Simulation summary

crystal  method  remark  result
volume diffusion of magnesium in molybdenum  r2SCAN  this method missed its lab check  sum of migration energy and any defect formation energy 4.32 eV
F grain boundary diffusion along the Σ9 (114)[1-10] symmetric tilt boundary in fcc Rh  r2SCAN  this method missed its lab check  activation enthalpy of diffusion in the [1-10] direction, including any defect formation enthalpy 0.99 eV; activation enthalpy of diffusion in the [22-1] direction, including any defect formation enthalpy 2.19 eV; activation energy difference relative to bulk diffusion, along the easiest direction -1.47 eV; lowest grain-boundary diffusion activation energy relative to bulk, including the segregation energy -2.33 eV